Computed values

Crystal	Space group	Case	measured	Theory	Remark	Result
TiMo3Fe8	P3m1, no. 156	uniaxially strained by -1.5% along [0001]	-	GGA-PBE	-	D(E) averaged from about 0.4 eV below to about 0.4 eV above EF 1.366 states/eV per atom
Janus SnSSe	P3m1, no. 156	-	-	DFT-LDA	without LO-TO splitting	top zone-centre optical mode 312 1/cm
Mg2SnGeO4	Cm, no. 8	uniaxially strained by -3% along [100]	-	DFT-LDA	doubtful	direction-averaged hole mass mh (harmonic mean) 1.624 mₑ
β-trisilicon tetranitride	P63/m, no. 176	under biaxial strain of +2.25% in the (11-20) plane	Si3N4 (amorphous): electron mass = 0.5 m_e (film, approximate value)	PBE+D3(BJ)	-	me* 0.50 mₑ